Simulation summary

Crystal; Method; Result
Σ11(113) rhodium grain boundary containing an interstitial nitrogen impurity at site 1; r²SCAN; "per-defect segregation energy -0.0609 eV; grain boundary energy 0.42 J/m2; grain boundary excess volume 0.580 angstrom"
Ru grain boundary on (11-24) with interstitial hole 3 occupied by C; r2SCAN (on a learned potential's structure, mesh ang: 32); per-defect segregation energy -0.328 eV
a Σ5 twist (100) grain boundary in Cu with S for its roomy atom; PET-MAD (a learned potential); "per-defect segregation energy -0.203 eV; grain boundary energy 0.719 J/m2; grain boundary excess volume 0.797 angstrom"
Ir Σ7(111) twist GB with O_i at site 1; PET-MAD (a learned potential); "per-defect segregation energy -0.0861 eV; grain boundary energy 0.801 J/m2; grain boundary excess volume 0.235 angstrom"
(20-23) grain boundary in ruthenium doped substitutionally with sulfur at the site of small local atomic volume; PET-MAD (a learned potential); "per-defect segregation energy -1.32 eV; grain boundary energy 0.821 J/m2; grain boundary excess volume 0.428 angstrom"
C-doped Cu Σ17(530) grain boundary (interstitial site 2 + open substitutional site); r²SCAN; "per-defect segregation energy -0.949 eV; grain boundary energy 0.124 J/m2; grain boundary excess volume 0.743 angstrom; specific resistance 0.5701 fΩ m²"
C-doped Σ5(310) boundary of Mo with dopant atoms in interstitial sites 1 and 2 and in place of the tight-site Mo atom; PET-MAD (a learned potential); "per-defect segregation energy -1.12 eV; grain boundary energy -1.77 J/m2; grain boundary excess volume 1.29 angstrom"
Σ11(113) rhodium grain boundary containing an interstitial hydrogen impurity at site 1; PET-MAD (a learned potential); "per-defect segregation energy -0.202 eV; grain boundary energy 0.158 J/m2; grain boundary excess volume 0.249 angstrom"
a Σ3(112) grain boundary in Mo with C in hole 2 and S for its tight atom, in a 2-fold cell; PET-MAD (a learned potential, grain ang: 18, relaxed ang: 13); "per-defect segregation energy -0.598 eV; grain boundary energy -0.195 J/m2; grain boundary excess volume 0.757 angstrom"
Σ17(410) Mo GB (variant 2) with O_Mo at the site of small atomic volume; PET-MAD (a learned potential); "per-defect segregation energy -3.61 eV; grain boundary energy 0.662 J/m2; grain boundary excess volume 0.313 angstrom"
(10-15) grain boundary in Ru with C in hole 1 and C in hole 2 and S for its roomy atom; PET-MAD (a learned potential); "per-defect segregation energy -0.996 eV; grain boundary energy 0.238 J/m2; grain boundary excess volume 0.802 angstrom"
a Σ5(310) grain boundary in Mo with S for its tight atom, in a 2-fold cell; PET-MAD (a learned potential); "per-defect segregation energy -0.914 eV; grain boundary excess volume 0.655 angstrom"